First-principles data

Crystal & System & Functional & Remark & Result \\
\hline
amorphous Si₃N₄ with F and NH surface densities of 4.3 and 4.3 nm⁻², respectively & etch step F2(g) → F (on a further H) + F (on a further N), with the surface's N-H parted, which frees HF (the first reaction of F2 near the Si-N back bond of (*N)3SiF), at a site with one N that starts bonded to Si at 1.74, Si at 1.77 and Si at 1.79 Å, 1.16 nm² cell & RPBE//r2SCAN+rVV10 & not checked against measurements; its edge-sharing tetrahedra may be unusually reactive; one patch of a glass that a learned potential made; one site of one small amorphous model; the surface is metastable, as it has a lower form & relative energy of the product (separated reactants = 0) -1.42 eV \\
amorphous Al2O3 with 7.2 OH per nm² & reaction O-H* + MoCl5 → O-MoCl4* + HCl at a full inhibitor layer of acetylacetone (enol) (bound by Hacac + OH* → C5H7O2* + H2O; 3.6 per nm²), 1.11 nm² cell & rev-vdW-DF2//r2SCAN+rVV10 & not checked against measurements; a surface atom is drawn up, over an unknown barrier; one patch of a glass that a learned potential made; the slab has a lower form & reaction energy to the adsorbed products, relative to the separated reactants -0.24 eV; ΔE, separated reactants → separated products -0.05 eV \\
N on O's site in amorphous InGaZnO4 of low density (5.24 g/cm³) & at an O site originally bonded to Zn at 2.00 Å, In at 2.04 Å, In at 2.05 Å & DFT (r2SCAN) & a learned potential made the glass; not checked against measurements, and a related check on crystals missed; one site in one model & O-vacancy filling reaction energy vs. ½N₂ (q_empty = 0, q_filled = -1, EF at CBM, favorable below zero) 0.98 eV; O-vacancy filling reaction energy vs. ½N₂ (q_empty = +2, q_filled = -1, EF at CBM, favorable below zero) 1.16 eV \\
tetragonal Hf₀.₅Zr₀.₅O₂:La,Ta (P42/nmc, 3.12% La and 3.12% Ta relative to all cations) & zero stress, one Hf₁₅Zr₁₅LaTaO₆₄ special quasirandom structure (SQS) & DFT (r2SCAN) & the same calculation in r2SCAN+rVV10 missed its lab check; the tetragonal cell has distorted in this method & energy difference from the polar Pca2_1 phase, E − E(Pca2_1) 45.4 meV per formula unit \\